1. the reaction CH3CH* → CH3* + CH* on Sc/Si-terminated ScSi(010) (axes c < a < b): rev-vdW-DF2 stretched C–C distance of the dissociating bond in the transition state 2.16 Å, absolute value of the transition-state imaginary frequency, frozen slab 387 cm^-1, q_ads(TS), net Bader charge -1.61 e, change in forward activation energy on including zero-point energy -0.09 eV
2. amorphous gallium zinc oxide with an atomic Ga:Zn ratio of 1:2, Zn atom (bonded to 4 O; to 3 O without the defect; 2.74 Å from the defect) at interstitial H (charge -1; as a hydroxyl; nearest metals Ga at 2.4 Å, Zn at 2.5 Å, Zn at 2.5 Å, Zn at 2.7 Å and Zn at 2.7 Å): r2SCAN (remark: such values missed their lab check; a learned potential made the glass; metals trap two of the electrons, and in HSE06 such forms are almost never as stable as charge +1; includes a lasting rearrangement of the glass) ⁶⁷Zn C_Q 30.7 MHz, asymmetry parameter of the nuclear quadrupole interaction 0.61